According to DFT (PBEsol), fcc Sr has an a of 5.920 Å. In the lab, Sr (Fm-3m) shows a = 6.087 Å (fcc, 298 K).
According to r2SCAN meta-GGA, O20 P5 Rb3 Ti3 (Pca2₁) has an atomisation energy per atom of 5.66 eV atom⁻¹.